PBE0-D3(BJ)/SMD//B3LYP-D4 predicts that H₂PO₄⁻-mediated Si–O bond scission in the SiO₂ model cluster Si(OSiH₃)₃-OSiH₃ in water (3 extra explicit H2O, [etchant] = 1 M, associative pathway) (remark: this method missed its lab check) has a Gibbs free energy barrier at 25 °C (largest rise from the reactants or any preceding minimum) of 61.1 kJ mol⁻¹ and a log10 of the per-bond transition state theory rate in s⁻¹ at 25 °C in 1 M etchant of 2.1.
ωB97M-V/SMD//B3LYP-D4 predicts that aqueous cleavage of the Si-P bond in SiF₃-PH₂ (cluster model of phosphorus-doped silicon) by HF₂⁻ (with 3 extra explicit water molecules and 1 M etchant, via an associative route other than the lowest route identified) (remark: this method missed its lab check; rough, as a constrained structure stands in for a saddle) has a Gibbs free energy barrier at 25 °C (largest rise from the reactants or any preceding minimum) of 51.5 kJ mol⁻¹.